Calculated properties

Task: estimate the PBEsol result for SnGeSi3 (space group R3m).
Answer: density of states within about 0.2 eV of the Fermi level 0.083 states/eV per atom, shear modulus (Hill average) 41.70 GPa, Young's modulus (Hill average) 104.7 GPa, elastic constant C11 126.6 GPa, elastic constant C12 48.18 GPa and elastic constant C13 34.92 GPa

Q: What does DD-r2SCANH give for Sr2AgAuO4 (space group C2/m)?
A: The calculated band gap is 1.68 eV.